{"compound": "Cu4 Fe1 Se4", "space_group": "I-42m", "method": "r²SCAN", "computed Eg (insulating spin channel) [eV]": 0.64}